aqueous HO2⁻ etch step that breaks the Al-O bond of the Al2O3 model cluster Al(OH)2(H2O)-OAl(OH)2(H2O) but not the etchant's O-O bond, extra explicit waters: 3, etchant: 1 M, path: new group binds to the metal first by B3LYP-D4/C-PCM (remark: this method missed its lab check; the metal has fewer neighbors than in many solids, so may react far more easily than its film; the metal may hold too few waters; ωB97M-V's barriers on metals are below measured ones; forms with a further bridge, which can be much lower, were left out) → free energy difference at 25 °C between the two points that fix the ωB97M-V barrier (upper minus lower) 53.6 kJ mol⁻¹
HF2⁻-induced splitting of Si(OSiH3)2F-OSiH3 (SiO2 model cluster) at its Si–O bond under aqueous conditions, microsolvated by 3 extra waters, 1 mol/L etchant, associative route by B3LYP-D4/C-PCM (remark: this method missed its lab check; B3LYP-D4 and ωB97M-V disagree, so the saddle may be misplaced) → free energy difference at 25 °C between the two points that fix the ωB97M-V barrier (upper minus lower) 75.9 kJ mol⁻¹
OH⁻-induced splitting of Ge(OH)3-SiH3 (SiGe model cluster) at its Ge–Si bond under aqueous conditions, microsolvated by 3 extra waters, 1 mol/L etchant, associative route by B3LYP-D4/C-PCM (remark: this method missed its lab check; ωB97M-V's barriers for Ge and SiGe are far above those from measured etch rates) → free energy difference at 25 °C between the two points that fix the ωB97M-V barrier (upper minus lower) 93.1 kJ mol⁻¹
the aqueous cleavage of the B-O bond of [B(OH)3-OH]⁻ by HF, 3 further explicit waters, etchant at 1 mol/L, dissociative path by B3LYP-D4/C-PCM (remark: this method missed its lab check) → free energy difference at 25 °C between the two points that fix the ωB97M-V barrier (upper minus lower) 33.2 kJ mol⁻¹
aqueous-phase reaction of H3PO4 with the cyclic silicon nitride cluster Si(OH)2NH(SiH2NH)2 that breaks the Si–N bond of Si(OH)2-NH, microsolvated by 3 extra waters, 1 mol/L etchant, associative route by B3LYP-D4/C-PCM (remark: this method missed its lab check; ωB97M-V's Si-N barriers are far below those from measured etch rates) → free energy difference at 25 °C between the two points that fix the ωB97M-V barrier (upper minus lower) 29.8 kJ mol⁻¹
aqueous cleavage of the Ge-H bond of GeH(GeH3)2-H (a cluster model of germanium) by water (helped by H3PO4), microsolvated by 3 additional H2O, c(etchant) = 1 mol/L, direct path without an adduct by B3LYP-D4/C-PCM (remark: this method missed its lab check; ωB97M-V's barriers for Ge and SiGe are far above those from measured etch rates) → free energy difference at 25 °C between the two points that fix the ωB97M-V barrier (upper minus lower) 147.7 kJ mol⁻¹
the aqueous oxidation of the Si-Si bond of SiH(OH)-Si on an edge of a ten-atom cage cut from silicon and capped with H, as on a (100) face (a cluster model of silicon) by HO2⁻, 3 further explicit waters, etchant at 1 mol/L, multistep oxidation by B3LYP-D4/C-PCM (remark: this method missed its lab check) → free energy difference at 25 °C between the two points that fix the ωB97M-V barrier (upper minus lower) 48.6 kJ mol⁻¹
GeH2(GeH3)-GeH3/H2O etch reaction (germanium cluster model, Ge-Ge bond breaking, NH3-assisted, aqueous), microsolvated by 3 additional H2O, c(etchant) = 1 mol/L, direct path without an adduct by B3LYP-D4/C-PCM (remark: this method missed its lab check; ωB97M-V's barriers for Ge and SiGe are far above those from measured etch rates) → free energy difference at 25 °C between the two points that fix the ωB97M-V barrier (upper minus lower) 137.5 kJ mol⁻¹
the aqueous cleavage of the Si-Si bond of Si(SiH3)(PH2)(OH)-SiH3 (a cluster model of silicon with phosphorus) by F⁻, 3 further explicit waters, etchant at 1 mol/L, associative path by B3LYP-D4/C-PCM (remark: this method missed its lab check) → free energy difference at 25 °C between the two points that fix the ωB97M-V barrier (upper minus lower) 88.9 kJ mol⁻¹
reaction of F⁻ with the SiGe oxide cluster model Ge(OH)2F-OSiH3 that breaks the Ge–O bond in aqueous solution, microsolvated by 3 extra waters, 1 mol/L etchant, associative route by B3LYP-D4/C-PCM (remark: this method missed its lab check) → free energy difference at 25 °C between the two points that fix the ωB97M-V barrier (upper minus lower) 50.2 kJ mol⁻¹
breaking of the Si-O bond in a cluster model of SiO2, Si(OSiH3)2F-OSiH3, on reaction with F⁻ in the aqueous phase, microsolvated by 3 extra waters, 1 mol/L etchant, associative route by B3LYP-D4/C-PCM (remark: this method missed its lab check) → free energy difference at 25 °C between the two points that fix the ωB97M-V barrier (upper minus lower) 99.6 kJ mol⁻¹
aqueous oxidation of the Si-Ge bond of SiH-Ge at a corner of a ten-atom cage cut from silicon and capped with H, as on a (111) face, with Si elsewhere (a cluster model of SiGe) by H2O2, stepwise oxidation mechanism, 3 additional explicit waters, etchant concentration 1 mol/L by B3LYP-D4/C-PCM (remark: this method missed its lab check; ωB97M-V's barriers for Ge and SiGe are far above those from measured etch rates) → free energy difference at 25 °C between the two points that fix the ωB97M-V barrier (upper minus lower) 133.9 kJ mol⁻¹
OH⁻-induced splitting of Sc(OH)F(H2O)-OSc(OH)2(H2O) (Sc2O3 model cluster) at its Sc–O bond under aqueous conditions, 3 additional explicit water molecules, 1 M etchant, hydrolysis by B3LYP-D4/C-PCM (remark: this method missed its lab check; the metal has fewer neighbors than in many solids, so may react far more easily than its film; the metal may hold too few waters; ωB97M-V's barriers on metals are below measured ones; forms with a further bridge, which can be much lower, were left out) → free energy difference at 25 °C between the two points that fix the ωB97M-V barrier (upper minus lower) 39.2 kJ mol⁻¹
attack by two HF(aq) on the SiN_x model cluster SiF3-N(SiH3)2 with rupture of the Si–N bond, associative reaction path, 1 M etchant as a preformed complex, 3 added explicit waters by B3LYP-D4/C-PCM (remark: this method missed its lab check; ωB97M-V's Si-N barriers are far below those from measured etch rates) → free energy difference at 25 °C between the two points that fix the ωB97M-V barrier (upper minus lower) 42.6 kJ mol⁻¹
aqueous cleavage of the Si-O bond of C6H18O3Si3 (SMILES C[Si]1(C)O[Si](C)(C)[O:2][Si:1](C)(C)O1, between its mapped atoms) by water, direct pathway with no adduct intermediate, in pure water, 3 extra water molecules treated explicitly by B3LYP-D4/C-PCM (remark: this method missed its lab check) → free energy difference at 25 °C between the two points that fix the ωB97M-V barrier (upper minus lower) 150.4 kJ mol⁻¹
the aqueous cleavage of the Ge-Ge bond of GeH(GeH3)2-GeH3 (a cluster model of germanium) by F⁻, 3 further explicit waters, etchant at 1 mol/L, direct path with no adduct by B3LYP-D4/C-PCM (remark: this method missed its lab check; ωB97M-V's barriers for Ge and SiGe are far above those from measured etch rates) → free energy difference at 25 °C between the two points that fix the ωB97M-V barrier (upper minus lower) 167.0 kJ mol⁻¹